Simulation summary

| Crystal | System | Theory | Remark | Log10 of the equilibrium fractional coverage by the intact molecule, ignoring reactions (250 °C) |
|---|---|---|---|---|
| amorphous HfO2 with 6.7 OH per 100 Å² of surface | dimethylbis(methylcyclopentadienyl)hafnium adsorbed on a full inhibitor layer of aniline (bound by aniline + OH* → C6H6N* + H2O; 4.2 per nm²), 1.19 nm² cell, gas at 10 Pa | transition-state theory on ωB97M-V//r²SCAN+rVV10 | not checked against measurements; crowded by its periodic images; one patch of a glass that a learned potential made; with estimated vibrations | -7.0 |
| SiOCH, modeled as methylated amorphous SiO2 with 2.8 Si-CH3 and 1.4 OH per nm² | bis(ethylcyclopentadienyl)ruthenium adsorbed on a full inhibitor layer of butyl(dimethylamino)dimethylsilane (bound by SiMe2(nBu)(NMe2) + H* → SiC6H15* + C2H7N; 0.7 per nm²), 1.45 nm² cell, gas at 10 Pa | transition-state theory on rev-vdW-DF2//r²SCAN+rVV10 | not checked against measurements; one patch of a glass that a learned potential made; the slab may have a lower form; with estimated vibrations | -9.1 |